Calculated properties

We ran PBE on Br3Ce2Cl3 in Pm (-2.4% uniaxial strain along [010]) and found that its net magnetization is 0.2 μB per atom.
When AlCu2Ni in F-43m is calculated with r2SCAN, the calculated E_gap is 0.0 eV.
When Cr5NiTe6 in P-3m1 is calculated with LDA, the electronic density of states near the Fermi level (within about 0.4 eV) is 0.797 states/eV per atom, the degree of spin polarisation around EF is 4.70 % and the maximum site-projected spin moment is 2.734 μ_B.
We ran PBE+U on CoOSZn in P3m1 and found that its maximum site-projected spin moment is 2.588 μ_B.
When HfNb2O9Sr3 in P4/mmm is calculated with PBEsol, the mean atomic volume is 13 A^3/atom.
When InLiO in P4/mmm is calculated with PBEsol, the electronic density of states near the Fermi level (within about 0.2 eV) is 0.154 states/eV per atom and the average Fermi velocity is 7.776 10⁵ m/s.
When HfO8Zr3 in P-42m (+1% biaxial strain in the (001) plane) is calculated with LDA, the strain energy is 1.537 meV/atom and the mean biaxial stress (tension positive) is 2.585 GPa.
When ScLaBiFeO6 in R3 (-1.5% uniaxial strain along [0001]) is calculated with PBEsol (remark: not the ground state), the calculated E_gap is 0.8 eV.
When HfN5Nb2Zr2 in R3m is calculated with PET-MAD-S 1.6 (machine-learned potential), the elastic constant C44 is 159.1 GPa, the ν (Hill average) is 0.281, the speed of sound (longitudinal, polycrystalline) is 6.521 km s⁻¹, the polycrystalline shear wave velocity is 3.596 km s⁻¹ and the Debye characteristic temperature from elastic data is 527.8 K.
When Cd3O8Sn3Zn2 in C2 is calculated with PBEsol, the mean atomic volume is 15 A^3/atom.
We ran PBEsol on ZrTi3Si2Ge2 in Pmm2 and found that its mean atomic volume is 16 A^3/atom.
We ran rev-vdW-DF2 on ReSeTe in P-6m2 (on the lattice of WSeTe) and found that its average nearest-neighbour interatomic distance is 2.625 Å and its mean bond length between the Re site and its 6 nearest neighbours is 2.625 Å.